Crystal & Space group & Case & Theory & Remark & Result & observed \\
\hline
Al2O3 & R3m & Zn substituting for Al (6-fold site), 1 in 14 & LDA & doubtful: the moment doesn't fit the electron count, so bands are partly filled on this k-mesh & calculated largest gap near E$_F$ 4.088 eV; calculated energy gap between occupied and unoccupied states 0.000 eV & undoped Al2O3 (α, R-3c): band gap 8.8 eV (300 K) \\
ScCu2InO4 & P-3m1 & N substituting for O (site 1 of 2), 1 in 16 & HSEsol & - & calculated largest gap near E$_F$ 1.453 eV; calculated energy gap between occupied and unoccupied states 0.252 eV; net spin magnetic moment per cell 1 μB; maximum local spin moment 0.348 μB & - \\